Q: What does PET-OMat-S (machine-learned potential) give for GeN₈Si₂SnZn₄ in P1 (under biaxial strain of -1% in the (001) plane)?
A: The energy relative to the unstrained structure is 2.387 meV atom⁻¹ and the mean in-plane normal stress in the tension-positive convention is -3.292 GPa.

Q: What does SevenNet-0 (machine-learned potential) give for GeSiSn₂ in Pmm2 (-2.25% strain along [100], no Poisson relaxation) (remark: doubtful: it relaxed to a cell whose proportions differ from the given one's by over 8%)?
A: The energy relative to the unstrained structure is 2.269 meV atom⁻¹ and the axial stress under uniaxial loading (tensile positive) is -1.186 GPa.

Q: What does DFT (PBEsol) give for hexagonal-diamond Ge (under biaxial strain of +1.2% in the (101̄0) plane)?
A: The energy relative to the unstrained structure is 3.311 meV atom⁻¹ and the mean in-plane normal stress in the tension-positive convention is 1.871 GPa.

Task: estimate the Tersoff (force field) result for moissanite-6H (CSi) (+2% (0001) biaxial strain, out-of-plane dimension fixed).
Answer: energy relative to the unstrained structure 14.88 meV atom⁻¹ and mean in-plane normal stress in the tension-positive convention 11.31 GPa

Q: What does rigid-ion Morse (force field) give for cubic BaSnO3 in Pm-3m (-1% uniaxial strain along [001])?
A: The energy relative to the unstrained structure is 0.975 meV atom⁻¹ and the axial stress under uniaxial loading (tensile positive) is -2.254 GPa.

Q: What does PET-OMat-S (machine-learned potential) give for Mg₅O₆Zn in Cmmm (under biaxial strain of -1% in the (001) plane)?
A: The energy relative to the unstrained structure is 1.805 meV atom⁻¹ and the mean in-plane normal stress in the tension-positive convention is -3.035 GPa.

Task: estimate the MACE-MPA-0 (machine-learned potential) result for Ga₃PSb₂ in Imm2 (under biaxial strain of -1.2% in the (010) plane).
Answer: energy relative to the unstrained structure 2.733 meV atom⁻¹ and mean in-plane normal stress in the tension-positive convention -1.402 GPa

Task: estimate the MACE-MPA-0 (machine-learned potential) result for CoNiSi₄ in R3̄m (+1.5% strain along [112̄0], no Poisson relaxation).
Answer: energy relative to the unstrained structure 2.594 meV atom⁻¹ and axial stress under uniaxial loading (tensile positive) 4.112 GPa

Q: What does DFT (PBE) give for AlSb in F-43m (+3% biaxial strain in the (111) plane)?
A: The energy relative to the unstrained structure is 17.80 meV atom⁻¹ and the mean in-plane normal stress in the tension-positive convention is 2.973 GPa.

Task: estimate the BLYP+D4 result for cubic AlLaO₃ (under biaxial strain of +1.5% in the (001) plane).
Answer: energy relative to the unstrained structure 5.363 meV atom⁻¹ and mean in-plane normal stress in the tension-positive convention 5.086 GPa

Task: estimate the r²SCAN+D3(BJ)-ATM result for AlGaO₆Sc₂ in Cm (-3% strain along [010], no Poisson relaxation).
Answer: energy relative to the unstrained structure 11.05 meV atom⁻¹ and axial stress under uniaxial loading (tensile positive) -11.16 GPa

Q: What does DFT (PBEsol) give for AsTe in Fm-3m (-1% biaxial strain in the (111) plane)?
A: The energy relative to the unstrained structure is 0.574 meV atom⁻¹ and the mean in-plane normal stress in the tension-positive convention is -0.521 GPa.

Q: What does SevenNet-l3i5 (machine-learned potential) give for NbO₈Si₂Y in I4̄ (under biaxial strain of -3.6% in the (001) plane)?
A: The energy relative to the unstrained structure is 32.46 meV atom⁻¹ and the mean in-plane normal stress in the tension-positive convention is -14.43 GPa.

Task: estimate the DFT-LDA result for h-BN in P6₃/mmc (ε_[112̄0] = +2.4%, uniaxial).
Answer: energy relative to the unstrained structure 12.40 meV atom⁻¹ and axial stress under uniaxial loading (tensile positive) 19.96 GPa

Q: What does Stillinger-Weber (force field) give for a nanosheet of Mo₂SeTe₃ (uniaxially strained by -1% along a shortest lattice vector)?
A: The energy relative to the unstrained structure is 0.937 meV atom⁻¹ and the 2D uniaxial stress σ (positive in tension) is -0.848 N/m.

Task: estimate the PBE+U result for TiO2 in Fd-3m (+3% biaxial strain in the (001) plane).
Answer: energy relative to the unstrained structure 7.847 meV atom⁻¹ and mean in-plane normal stress in the tension-positive convention 1.671 GPa

Task: estimate the BKS (force field) result for O₂Si in P2₁3 (ε_[110] = +2.4%, uniaxial) (remark: doubtful).
Answer: energy relative to the unstrained structure -6.300 meV atom⁻¹ and axial stress under uniaxial loading (tensile positive) 1.670 GPa

Task: estimate the PET-MAD-S 1.6+D3(BJ) (machine-learned potential) result for GeSSe₃Sn in Pm (+2.4% (001) biaxial strain, out-of-plane dimension fixed).
Answer: energy relative to the unstrained structure 12.64 meV atom⁻¹ and mean in-plane normal stress in the tension-positive convention 3.381 GPa

Q: What does DFT (PBEsol) give for rutile O₂Sn in P4₂/mnm (strained +2.4% in shear between [100] and [001])?
A: The energy relative to the unstrained structure is 1.958 meV atom⁻¹ and the shear stress is 2.134 GPa.

Q: What does DFT (PBEsol) give for Nb₃P₄Ta in C2 (ε_[100] = -2%, uniaxial)?
A: The energy relative to the unstrained structure is 7.980 meV atom⁻¹ and the axial stress under uniaxial loading (tensile positive) is -8.331 GPa.

Q: What does PET-OMat-S (machine-learned potential) give for AlO₃Sc in R32 (ε_[0001] = +1.2%, uniaxial)?
A: The energy relative to the unstrained structure is 1.199 meV atom⁻¹ and the axial stress under uniaxial loading (tensile positive) is 3.058 GPa.

Q: What does SevenNet-l3i5 (machine-learned potential) give for wurtzite HgTe in P63mc (+2.4% biaxial strain in the (11-20) plane)?
A: The energy relative to the unstrained structure is 6.949 meV atom⁻¹ and the mean in-plane normal stress in the tension-positive convention is 1.264 GPa.

Task: estimate the r2SCAN meta-GGA result for HfO₈Ti₃ in Pmmm (ε_[010] = -0.8%, uniaxial).
Answer: energy relative to the unstrained structure 1.006 meV atom⁻¹ and axial stress under uniaxial loading (tensile positive) -3.357 GPa

Q: What does MACE-MPA-0 (machine-learned potential) give for Co₆Ge₃NbSi₃ in P6mm (strained +3% in shear between [0001] and [11̄00])?
A: The energy relative to the unstrained structure is 2.377 meV atom⁻¹ and the shear stress is 2.061 GPa.